Computed values

CuNi3O6 (P-1), (11-2) surface | r2SCAN | surface energy γ 1.1 J m-2
Ba2 O10 Ru3(110) surface (C2/m) | r2SCAN | surface energy γ 0.8 J m-2
Al1 O6 Ta2(21-1) surface (P21/c) | r2SCAN | surface energy γ 0.9 J m-2
Mn5Sn7 (I4mm), (321) surface | r2SCAN | surface energy γ 0.8 J m-2
double perovskite Sr2GdRuO6(111) surface | r2SCAN | surface energy γ 1.2 J m-2
Fe1 Mn7(110) surface (Im-3m) | r2SCAN | surface energy γ 1.7 J m-2
LaVO3 (Pnma), (121) surface | r2SCAN | surface energy γ 1.3 J m-2
Br1 Dy1 Mo1 O4(010) surface (P-1) | r2SCAN | surface energy γ 0.4 J m-2
Gd2ZnTiO6 (P21/c), (100) surface | r2SCAN | surface energy γ 1.4 J m-2
Al2 Fe8 Ge1(010) surface (C2/m) | r2SCAN | surface energy γ 2.0 J m-2
F4 O2 Os1 Rb2(213) surface (I4/mmm) | r²SCAN+rVV10 | surface energy γ 0.2 J m-2
B2 zirconium cobalt(211) surface | r2SCAN | surface energy γ 2.2 J m-2
Cu2 Ge1 Te4 Zn1(110) surface (I-42m) | r2SCAN | surface energy γ 0.4 J m-2
Y3AlS6 (Cmc21), (021) surface | r2SCAN | surface energy γ 0.7 J m-2
Cu1 Ga3 Sr2(110) surface (Fmmm) | r2SCAN | surface energy γ 0.8 J m-2
O7 Ti2 Zn3(001) surface (Cmc21) | r2SCAN | surface energy γ 1.2 J m-2
Ca1 O4 Rh2(001) surface (Pnma) | r2SCAN | surface energy γ 1.7 J m-2
Bi2 La2 Rh3(001) surface (Pmmn) | r²SCAN+rVV10 | surface energy γ 0.5 J m-2
SiP2O7 (P63/m), (10-10) surface | r2SCAN | surface energy γ 1.0 J m-2
B1 Pd5(010) surface (C2/m) | r2SCAN | surface energy γ 1.6 J m-2
Ba3SrZn2W2O12 (R3m), (0001) surface | r2SCAN | surface energy γ 1.0 J m-2
Ca3 F2 Nb4 O12(11-23) surface (R-3m) | r2SCAN | surface energy γ 1.0 J m-2
B3 Fe5(102) surface (I4/mcm) | r2SCAN | surface energy γ 2.6 J m-2
Ti3Pt (Pm-3n), (111) surface | r2SCAN | surface energy γ 2.2 J m-2
Ba1 In4 Se7(010) surface (Pc) | r²SCAN+rVV10 | surface energy γ 0.5 J m-2
ScRhGe (P-62m), (20-21) surface | r2SCAN | surface energy γ 1.7 J m-2
AgZnGaSe3 (C2221), (100) surface | r2SCAN | surface energy γ 0.4 J m-2
Ag1 Cd1 Ga1 Te3(101) surface (Cc) | r²SCAN+rVV10 | surface energy γ 0.4 J m-2
Cs1 H4 N2 O2 P1(001) surface (P43212) | r2SCAN | surface energy γ 0.2 J m-2
As3 Cs1 O8(11-20) surface (P-3) | r2SCAN | surface energy γ 0.5 J m-2
Be1 Hg1 S2(103) surface (I-42d) | r2SCAN | surface energy γ 0.5 J m-2
Li6 Sr5(081) surface (Cmmm) | r2SCAN | surface energy γ 0.4 J m-2